Calculations on As3Gd2KLi2 (R-3m, No. 166) with r²SCAN yield an energy of formation of -1.22 eV/atom.
Calculations on FeNa4Ni3O8 (C2/m, No. 12) with r²SCAN yield an energy of formation of -1.48 eV/atom.
With r²SCAN, we obtain for CdI2-type VBr2 (P-3m1) an energy of formation of -1.30 eV/atom. Experimentally, it has a formation enthalpy of -83 kcal/mol (CdI2 type, 298 K).
With r²SCAN+rVV10, we obtain for Co2PtS3 (P6_3/mcm, No. 193) an energy of formation of -0.24 eV/atom.